At the r²SCAN level, a single manganese impurity atom in Pt5Se4 (#14) (remark: it replaces Pt) shows a dissolution energy at saturation of 0.78 eV, a solute relaxation volume of 1.0 Å³ per solute atom and a solute magnetic moment of 3.7 μB. At the HSE06 level, migration of the tungsten interstitial in orthorhombic yttrium fluoride (q=+2, unpaired electrons: 2) shows a migration barrier along [0 1 0] of 1.81 eV. According to r²SCAN+rVV10 with HSE06 band edges, V_Ge in Ge4Se3Te (#160) (Wyckoff position 9b at (0.16, 0.84, 0.33), most favourable chemical potential limit for the defect) (remark: Its formation energy is below zero at every Fermi level, so either the crystal takes up this defect in bulk, or a competing phase that would limit it isn't listed) has a defect formation energy at the valence band maximum (q = 0) of -0.17 eV, a defect formation energy at the valence band maximum (q = -1) of -0.17 eV and a defect formation energy at the valence band maximum (q = -2) of -0.16 eV. At the r²SCAN with HSE06 band edges level, Tl_Pb in marrite (AgAsPbS3) (under the most favorable growth conditions for the defect) shows a formation energy with the Fermi level at midgap of -0.04 eV. At the r²SCAN with HSE06 band edges level, Zr_Y in pyrochlore yttrium pyrogermanate (under the most favorable growth conditions for the defect) (remark: further charges may be stable) shows a defect formation energy at the valence band maximum (q = +1) of -2.77 eV and a defect formation energy at the valence band maximum (q = 0) of 1.74 eV. At the HSE06 level, the (10-10) facet of Ba12Cl5F19 (#189) (F-terminated, with BaF beneath, from the bulk band edges) shows an electron affinity χ of -0.35 eV. At the r²SCAN with HSE06 band edges level, O_i in Ag2GeO3 (silver metagermanate) (#19) shows a number of unpaired spins in charge state 0 of 0.00 and a number of unpaired spins in charge state -1 of 1. At the r²SCAN level, neutral V_La in KSbO3-type Ir3La3O11 (4b site (0, 0, 0), under La-rich conditions) shows a formation energy before relaxation of 11.99 eV.